Simulation summary

At the r²SCAN level, Ca3Hf2O7 [Cmc21] shows an energy of formation of -3.6 eV per atom. According to r2SCAN+U, Tl3Mo4O12 [R-3] has an energy of formation of -1.8 eV per atom. At the r2SCAN+rVV10 level, Hg2GeSiS4 [I-42m] shows an energy of formation of -0.3 eV per atom. According to r²SCAN, TiF2 [Pnma] has an energy of formation of -3.1 eV per atom. At the r2SCAN+rVV10 level, CdZnIn4Se4S4 [F-43m] shows an energy of formation of -0.8 eV per atom. According to r²SCAN, Ba3N [P6322] has an energy of formation of -0.3 eV per atom. According to r²SCAN, Ti3Fe3Al2 [R-3m] has an energy of formation of -0.3 eV per atom. At the r2SCAN+rVV10 level, Pb2PtHfSn2O12 [P2/c] shows an energy of formation of -1.7 eV per atom. At the r2SCAN+rVV10 level, LiSb2Te2 [Cm] shows an energy of formation of -0.4 eV per atom. At the r2SCAN+rVV10 level, InTaSe2 [P-6m2] shows an energy of formation of -0.7 eV per atom. At the r²SCAN level, Al3Si [Pm-3m] shows an energy of formation of 0.2 eV per atom. At the r²SCAN level, LaPd11Ag24 [Cm] shows an energy of formation of -0.1 eV per atom.